formula	symmetry	case	functional	remark	result
the reaction SiCl4* → SiCl3* + Cl* on Ru/Si-terminated CsCl-type RuSi(110)	-	-	rev-vdW-DF2	DFT didn't follow the whole path	Si-Cl distance in the transition state (breaking bond) 2.15 Å; magnitude of the transition state's imaginary frequency (rigid slab) 136 cm-1; net Bader charge on the adsorbate in the transition state -0.20 e; zero-point correction to the forward barrier -0.03 eV
a 4-atom Ir cluster on Ag(111)	-	lowest heaped or upright form	r²SCAN+rVV10	-	shortest Ir-Ir distance within the cluster 2.37 Å; shortest distance to a surface Ag atom 2.66 Å; net Bader charge on the cluster -0.35 e; net Hirshfeld spin moment on the cluster 3.0 μB; adhesion energy against the free cluster frozen in this shape (positive if bound) 6.80 eV
AlMe2Cl adsorbed on Ge(100)-(2×1), with one OH and one H on each dimer, and every OH on the same side of the row	-	coverage 0.78 per nm², intact	RPA+rSE@PBEsol//r²SCAN+rVV10	not checked against measurements; counts from the monomer, though the vapour can be largely dimers	adsorption energy (negative if bound) -1.90 eV
α-cristobalite SiO2(101) with 4.9 × 10^14 cm⁻² single silanols, after adsorbing 1.2 × 10^14 cm⁻² HF	-	reaction HF(g) → HF(surface, split or whole), 1.63 nm² cell	RPA@PBEsol//r²SCAN+rVV10	not checked against measurements	mean reaction energy (from zero up to this coverage) -0.93 eV
SiH2Cl2 adsorbed on Si-terminated C54-TiSi2(111) precovered with 10.3 Cl per nm²	-	1.36 nm² cell	RPBE//rev-vdW-DF2	the same calculation in rev-vdW-DF2 missed its lab check on clean surfaces; the surface itself rearranges; the layer rearranges into a lower form than its reference; an adsorbed state may be short-lived; the layer has a lower arrangement that the search missed; may include a further rebuilding of the surface; it binds differently on the clean surface	change in adsorption energy from the clean surface (positive if weaker) -0.18 eV
4H-CSi	-	complex formed by a Cl-for-C substitution and a N-for-C substitution, 4H polytype, charge 0, on the C site with 4 Si at 1.88 to 1.90 Å, atom: Cl with 4 Si at 2.18 to 2.69 Å and 1 N at 2.80 Å, part of the defect	r²SCAN ΔSCF	such values missed their lab check, which had only other elements	core-level Cl 2p binding-energy shift (relative to Cl on C's site at charge +3) -2.12 eV; initial-state part of the Cl 2p shift (relative to Cl on C's site at charge +3) -2.26 eV; final-state (screening) part of the Cl 2p shift (relative to Cl on C's site at charge +3) 0.14 eV
the reaction Mo(CH3)Cl2* → MoCl2* + CH3* on Mo(110)	-	-	RPBE//rev-vdW-DF2	-	activation barrier from the adsorbed reactant 0.03 eV
e + Li(O2CH) → Li+ + O2CH- + e (ion-pair production, gas phase)	-	-	B2GP-PLYP-D3(BJ)//ωB97X-D3(BJ)	not checked against measurements	thermochemical threshold energy at 0 K 7.28 eV
the gas-phase reaction ReF6 + NH3 → ReF5(NH2) + HF	-	-	transition-state theory on ωB97M-V//PBE0-D3(BJ)	not checked against measurements; spin-orbit coupling is treated only roughly; the barrier from the reactants' complex may be much higher	log10 of the rate per molecule in s⁻¹ under 100 Pa of the co-reactant (200 °C) -5.1; log10 of the rate per molecule in s⁻¹ under 100 Pa of the co-reactant (300 °C) -3.8; log10 of the rate per molecule in s⁻¹ under 100 Pa of the co-reactant (400 °C) -2.9
solid Co(hmds)(tmeda)(C4H14NSi2) (C4H14NSi2 has SMILES C[SiH](C)[N-][SiH](C)C)	-	molecular crystal, space group P21, 2 formula units per primitive cell	r²SCAN+rVV10//rev-vdW-DF2	the same calculation in rev-vdW-DF2 missed its lab check on differences between like compounds	static sublimation energy (no vibrations) 145.3 kJ/mol; sublimation enthalpy at 298 K (estimated as the static energy minus 2RT) 140.4 kJ/mol
HfAg	P4/nmm	r2SCAN structure	LAK + Boltzmann transport with a constant relaxation time	the same calculation in r2SCAN missed its lab check on Hall coefficients for a constant mean free path; a component's sign depends on the scattering that is assumed	ordinary weak-field Hall coefficient at 295 K (negative if electron-like) (field along a) -0.879 ×10⁻¹⁰ m³/C; ordinary weak-field Hall coefficient at 295 K (negative if electron-like) (field along c) 1.68 ×10⁻¹⁰ m³/C; ordinary weak-field Hall coefficient at 295 K (negative if electron-like) (averaged over directions) -0.026 ×10⁻¹⁰ m³/C
amorphous multicomponent oxide with In, Ga and Zn cations in a mole ratio of 1:3:6	-	O vacancy (charge +1; the missing O was bonded to 1 Ga and 3 Zn; nearest metals Zn at 2.1 Å, Zn at 2.2 Å, Zn at 2.5 Å, Ga at 2.5 Å and Ga at 3.1 Å)	DFT-r2SCAN	not checked against measurements; a learned potential made the glass; this form is never the stable one in HSE06	standard deviation of the whole ESR pattern from In, Ga and H hyperfine splittings 47.6 mT; standard deviation of the whole ESR pattern from In, Ga and H hyperfine splittings (without the nucleus that adds most) 26.5 mT; participation ratio of the spin (as a share of a cell of about 150 atoms) 0.054
Σ59 (553)[1-10] symmetric tilt grain boundary in CsCl-type RhAl	-	-	RPBE	not checked against measurements	work of separation 2.56 J/m²
rearranged form of amorphous Si3N4 with F and NH	-	one impact of a neutral 50 eV Ar atom, incident along the normal, on a line that passes 1.77 Å from H 0.7 Å above the top and 1.30 Å from N at the top, slab at 0 K, at the moment of the greatest force on the projectile	r²SCAN molecular dynamics	the total energy wasn't well conserved; one trajectory, not a mean; a learned potential made the glass	kinetic energy of the projectile 14.58 eV
hydrogenated amorphous silicon, with 10% H (modelled as H12Si108)	-	reaction Si-H + HF → Si-F + H2 of one molecule with one Si-H bond, lowest found in a search over such bonds	r²SCAN on r²SCAN+rVV10 geometries	barely checked against measurements; a learned potential made the glass; some cells of the glass have a lower form; probably about 0.2 eV too low, to judge by coupled cluster on molecules	transition-state energy (relative to the free gas and the empty glass) 1.05 eV
wurtzite CoO(0001) with 5.7 bridging OH per nm² (a model of native cobalt oxide)	-	tricarbonyl(trimethylenemethane)ruthenium adsorbed on a full inhibitor layer of acetylacetone (enol) (bound by Hacac + OH* → C5H7O2* + H2O; 2.8 per nm²), 1.40 nm² cell, gas at 10 Pa	transition-state theory on optB88-vdW//r²SCAN+rVV10	not checked against measurements; this method nearly closes the oxide's gap; with estimated vibrations	log10 of the equilibrium fractional coverage by the intact molecule, ignoring reactions (250 °C) -7.2